[r2SCAN+rVV10] clean W(110) surface, reaction [S]* + Hf(NEtMe)4 → NEtMe* + [S]Hf(NEtMe)3* (Hf(NEtMe)4 = tetrakis(ethylmethylamido)hafnium) at a full inhibitor layer of butanethiol (bound by BuSH → C4H9* + S* + ½ H2; 2.7 per nm²), simulation cell cross-section 1.48 nm² (remark: an unconfirmed saddle): Bader charge of the reacting W atom at the transition state = 0.20 e, Bader charge of the reacting S atom at the transition state = -0.89 e, Bader charge of the reacting Hf atom at the transition state = 2.41 e, Bader charge of the reacting N atom at the transition state = -1.22 e